Computed values

BrGd2O4Sb (#123); r2SCAN+rVV10; E_form -2.52 eV/atom
LiSeTl (#129); r²SCAN; E_form -0.91 eV/atom
Na3BeF5 (P4/nmm); r²SCAN; static ε_r 5.5
MnPRu (#189); PBE; calculated bandgap energy 0.00 eV